First-principles data

According to r2SCAN, Pb segregated at the Σ9 (221)[1-10] symmetric tilt grain boundary in fcc Cu (solute swapped for a Cu atom 0.5 Å from the plane of the boundary, one per 0.77 nm² of boundary area) (remark: this method missed its lab check) has a segregation energy from a substitutional site in bulk Cu (negative if bound) of -0.36 eV.